At the r2SCAN meta-GGA level, Zr2V4Al3N3 (space group C2/c) shows a resistivity times mean free path along worst axis of 61.4 ×10⁻¹⁶ Ω m². At the r2SCAN meta-GGA level, ordered Ba0.5Ca0.5CuSi (space group P-3m1) shows a field gradient Vzz (Ba) of -15.4 ×10²¹ V/m², a field gradient's asymmetry (Ba) of 0.00, a quadrupole coupling size (Ba) of 87.9 MHz, a highest NQR line (Ba) of 44.0 MHz, a field gradient Vzz (Ca) of -1.12 ×10²¹ V/m² and a field gradient's asymmetry (Ca) of 0.00. At the r²SCAN+U level, TiTaMoO6 (space group P-31c) shows a sizes of spin moments (with spin-orbit coupling, Mo) of 1.82 μB. According to r2SCAN meta-GGA, PtCrRhO6 (space group P-31c) has a field gradient Vzz (Cr) of 3.79 ×10²¹ V/m², a field gradient's asymmetry (Cr) of 0.00, a quadrupole coupling size (Cr) of 13.8 MHz, a highest NQR line (Cr) of 6.88 MHz, a field gradient Vzz (Rh) of 6.31 ×10²¹ V/m² and a field gradient's asymmetry (Rh) of 0.00. According to r²SCAN+rVV10, Sr4Bi2N (space group I4/mmm) has a shear modulus of 20.9 GPa, a Young's modulus of 53.5 GPa, a Poisson ratio of 0.28, a density of 5.82 g/cm³, a hydrostatic bulk modulus of 40.5 GPa and a universal anisotropy index of 0.50. According to r2SCAN meta-GGA, Pd5Te6 (space group C2/m) has an elastic constant (C44) of 28.9 GPa, an elastic constant (C55) of 32.2 GPa, an elastic constant (C66) of 21.2 GPa, an elastic constant (C15) of -15.8 GPa, an elastic constant (C25) of 20.0 GPa and an elastic constant (C35) of 1.3 GPa. At the r2SCAN meta-GGA level, Sr2Ag3In2 (space group Cmcm) shows a volume of 27 Å³/atom. According to r2SCAN meta-GGA, ZrCuGaGe (space group P4/nmm) has an electrons per atom (filled shells, Zr 4d) of 3.2, a band centre from the Fermi level (filled shells, Zr 4d) of -2.25 eV, an electrons per atom (filled shells, Cu 3d) of 9.7, a band centre from the Fermi level (filled shells, Cu 3d) of -3.48 eV, an electrons per atom (filled shells, Ga 4s) of 1.1 and a band centre from the Fermi level (filled shells, Ga 4s) of -5.95 eV. At the r²SCAN+U level, CoRh2GeO6 (space group R3) shows an energy above hull of 31 meV/atom and a density of 7.04 g/cm³. At the HSE06 hybrid DFT level, C24H22FeN4O2 (space group P-1) shows a computed least direct gap of 4.41 eV and a computed band gap with spin-orbit coupling of 4.37 eV. According to r2SCAN meta-GGA, Na3Ga2RhO6 (space group C2/m) has a volume of 10 Å³/atom. According to r2SCAN meta-GGA, Ho5Ir3 (space group P4/ncc) has a states at the Fermi level of 0.58 per eV per atom.